{"formula": "orthorhombic MgVO3", "sg": "Cmcm", "xc": "spin-polarised G₀W₀@HSE06", "separation between the conduction band edge and the lowest unoccupied d level in G₀W₀ starting from HSE06 [eV]": 0.00}
{"formula": "tetragonal Rb3Mn2F7", "sg": "I4/mmm", "xc": "spin-polarised G₀W₀@HSE06", "separation between the conduction band edge and the lowest unoccupied d level in G₀W₀ starting from HSE06 [eV]": 2.32}
{"formula": "O'3-NaNiO2", "sg": "C2/m", "xc": "spin-polarised G₀W₀@HSE06", "separation between the conduction band edge and the lowest unoccupied d level in G₀W₀ starting from HSE06 [eV]": 0.00}
{"formula": "cubic In2V2O7", "sg": "Fd-3m", "case": "start: HSE06", "xc": "spin-polarised G₀W₀@HSE06", "separation between the conduction band edge and the lowest unoccupied d level in G₀W₀ starting from HSE06 [eV]": 0.27}
{"formula": "orthorhombic SrV2O5", "sg": "Pmmn", "xc": "spin-polarised G₀W₀@HSE06", "separation between the conduction band edge and the lowest unoccupied d level in G₀W₀ starting from HSE06 [eV]": 0.00}
{"formula": "MgMo2O4", "sg": "Fd-3m", "xc": "spin-polarised G₀W₀@HSE06", "separation between the conduction band edge and the lowest unoccupied d level in G₀W₀ starting from HSE06 [eV]": 0.00}
{"formula": "Ba3Fe2O6", "sg": "I4/mmm", "xc": "spin-polarised G₀W₀@HSE06", "separation between the conduction band edge and the lowest unoccupied d level in G₀W₀ starting from HSE06 [eV]": 0.00}
{"formula": "cubic MnRh2O4", "sg": "Fd-3m", "xc": "spin-polarised G₀W₀@HSE06", "separation between the conduction band edge and the lowest unoccupied d level in G₀W₀ starting from HSE06 [eV]": 0.00}